Calculated properties

According to PET-OMat-S (machine-learned potential), C1 F1 K1 Mn1 O3 in P$\bar{6}$m2, #187 (remark: not the ground state) has a lowest zone-center optical phonon frequency (negative if imaginary) of -235.7 cm⁻¹.

At the GGA-PBEsol level, a 2D form of Mo1 S2 shows a lowest zone-center optical phonon frequency (negative if imaginary) of 286.4 cm⁻¹.

According to DFT-LDA, a 2D form of S1 Se1 Zr1 has a lowest zone-center optical phonon frequency (negative if imaginary) of 117.4 cm⁻¹.

At the DFT-LDA level, Al4Sb3As in P-43m shows a lowest zone-center optical phonon frequency (negative if imaginary) of 69.15 cm⁻¹.

According to DFT-LDA, Al2 N1 P1 in P3m1, #156 ((0001) plane strained biaxially by -1%) has a lowest zone-center optical phonon frequency (negative if imaginary) of 150.6 cm⁻¹.

According to WC, cubic AlAs ((001) plane strained biaxially by -1%) has a lowest zone-center optical phonon frequency (negative if imaginary) of 357.1 cm⁻¹.

According to GGA-PBE, Cr1 Si2 in P6$_{4}$22, #181 ((0001) in-plane biaxial strain of -2.25%, no out-of-plane cell relaxation) has a lowest zone-center optical phonon frequency (negative if imaginary) of 207.4 cm⁻¹.

At the PET-OMat-S (machine-learned potential) level, Sc1 Se2 Tl1 in R$\bar{3}$m, #166 (-1.2% uniaxial deformation along [0001]) shows a lowest zone-center optical phonon frequency (negative if imaginary) of 45.55 cm⁻¹.

At the GGA-PBEsol level, SiSe2 in P3121 (+1% biaxial strain in the (0001) plane, other dimensions held) shows a lowest zone-center optical phonon frequency (negative if imaginary) of 28.45 cm⁻¹.

At the SevenNet-l3i5 (machine-learned potential) level, Al3 As2 B1 P2 in Pmm2, #25 shows a lowest zone-center optical phonon frequency (negative if imaginary) of 91.47 cm⁻¹.

At the PET-MAD-S 1.6 (machine-learned potential) level, HgZnTe2 in R3m (+1.2% biaxial strain in the (0001) plane) shows a lowest zone-center optical phonon frequency (negative if imaginary) of 26.92 cm⁻¹.

At the MEAM (force field) level, dhcp Pd ((0001) plane strained biaxially by +3%) shows a lowest zone-center optical phonon frequency (negative if imaginary) of 71.10 cm⁻¹.

According to GGA-PBEsol, Ge2 O8 Pb1 Si1 in Cmmm, #65 has a lowest zone-center optical phonon frequency (negative if imaginary) of 97.08 cm⁻¹.

At the GGA-PBE level, Ga1 In1 N2 in P3m1, #156 (-4.5% axial strain along [1$\bar{1}$00] at fixed cross-section) shows a lowest zone-center optical phonon frequency (negative if imaginary) of 98.67 cm⁻¹.

According to PW91, NiCuAl2 in P4/mmm has a lowest zone-center optical phonon frequency (negative if imaginary) of 134.1 cm⁻¹.

At the r2SCAN meta-GGA level, Y$_{2}$CdS$_{4}$ thiospinel ((001) plane strained biaxially by +1.5%) shows a lowest zone-center optical phonon frequency (negative if imaginary) of 59.37 cm⁻¹, an average ε$_{∞}$ of 5.513 and a mean long-wavelength refractive index of 2.348.